Calculated properties

alpha-quartz SiO2 in P3221, Nb on Si's site, charge -1, spin 1, about C2 symmetry, nucleus: O with 2 Si at 1.61 to 1.62 Å, 3.53 Å from the atom with the most spin, mean of 2 alike
functional: r2SCAN on HSE06 geometries
remark: in a test radical the isotropic part was over 25% off the all-electron value
¹⁷O hyperfine coupling (A$_{xx}$ + A$_{yy}$ + A$_{zz}$)/3: -0.93 MHz
¹⁷O axial hyperfine parameter b with A∥ = a + 2b: -0.23 MHz

monoclinic HfO$_2$ in P2$_1$/c, monoclinic, Si-vacancy pair (Si$_\text{Hf}$–V$_\text{Hf}$), charge -3, spin 1/2, about C1 symmetry, nucleus: O with 2 Hf at 2.11 to 2.21 Å, with the most spin
functional: hybrid DFT (HSE06)
¹⁷O hyperfine coupling (A$_{xx}$ + A$_{yy}$ + A$_{zz}$)/3: -42.5 MHz
¹⁷O axial hyperfine parameter b with A∥ = a + 2b: -130 MHz
¹⁷O NQCC: -15.3 MHz
electric field gradient asymmetry parameter: 0.13
Voronoi spin population of the atom: 0.891 electrons
l = 0 projected spin population in the atom's PAW sphere: 0.012 electrons